According to transition-state theory on rev-vdW-DF2//r2SCAN+rVV10, the reaction SiH2Cl* → SiH2* + Cl* (decomposition of an adsorbed fragment; the group's Cl moves to a surface Si atom that is three or more bonds from its site, and its Si atom bonds to a surface Ge atom that is two bonds from its site) at the two atoms of one dimer (Si-SiH2Cl and Si-Cl) on otherwise clean Si0.5Ge0.5(001)-(2×1) coherently strained to Si (−2.0% strain) (2.36 nm² surface cell) (remark: r2SCAN+rVV10 missed its lab check on barriers; a state with two lone dangling bonds may have a lower, spin-polarized form; one random arrangement of the alloy; the reference surface relaxed to a lower form) has a log10[k(400 °C)/s⁻¹] of 5.7, a log10[k(600 °C)/s⁻¹] of 7.1, a log10[k(800 °C)/s⁻¹] of 8.0 and a log10[k(1000 °C)/s⁻¹] of 8.6. At the transition-state theory on r2SCAN+rVV10 level, the etch step (*O)SiCl3 + HCl(g) + H2O(g) → *OH + H2O(g) + SiCl4(g) (HCl breaking the last Si-O back bond, with H2O as the proton's relay; once the site has reacted with 1 HCl) on (0001) face of alpha-quartz SiO2 bearing 9.7 geminal silanols per square nanometer (1.44 nm² surface cell) (remark: this method missed its lab check on barriers; a lower adsorbed state, with the proton already passed, may exist) shows a log base 10 of the per-second reaction rate constant of the adsorbed species at 25 °C of -6.8, a log base 10 of the per-second reaction rate constant of the adsorbed species at 250 °C of 1.5 and a log base 10 of the per-second reaction rate constant of the adsorbed species at 600 °C of 5.9. According to transition-state theory on rev-vdW-DF2//r2SCAN+rVV10, the etch step (*Si)GeH2(OH) → *SiH + GeH(OH)(g) (GeH(OH) leaving) on H-terminated Si(111) (one H per surface Si atom) (1.15 nm² surface cell) (remark: r2SCAN+rVV10 missed its lab check on barriers) has a barrier-crossing rate constant at 25 °C, expressed as log10(k/s⁻¹) of -9.1, a barrier-crossing rate constant at 250 °C, expressed as log10(k/s⁻¹) of 0.3 and a barrier-crossing rate constant at 600 °C, expressed as log10(k/s⁻¹) of 5.4.